DFT results

Formula; System; Theory; Remark; Result
NbOI2-structured NbOI2 in the monolayer limit; -2% strain along the halide-bridged axis only, chain axis clamped, geometry relaxed from a polar starting point; r²SCAN+rVV10; not checked against measurements; "lattice constant along the metal-oxygen chain axis 3.894 Å; lattice constant along the halogen-bridged axis 7.361 Å; thickness between its outer atomic planes 4.63 Å; metal dimerization (long minus short metal-metal distance across the halogen bridges) 1.230 Å; in-plane 2D polarization 116 pC/m; effective charge of a metal atom over its polar displacement 9.6 e"
aluminum nitride; pair made of C incorporated on the N sublattice and Ge incorporated on the Al sublattice, charge +1, spin 1/2, about Cs symmetry, nucleus: N with 4 Al at 1.88 to 1.93 Å, 3.09 Å from the atom with the most spin; PBEsol on HSE06 geometries; -; "isotropic ¹⁴N hyperfine coupling a 4.26 MHz; axial ¹⁴N hyperfine coupling b (A∥ = a + 2b) 3.55 MHz; quadrupole coupling eQVzz/h of ¹⁴N 0.51 MHz; net spin on the atom (in its Voronoi cell) 0.068 electrons"